First-principles data

* Zn4Se3O (P-43m): AM05 energy of mixing from ZnSe and ZnO in the F-43m structure 105.2 meV/atom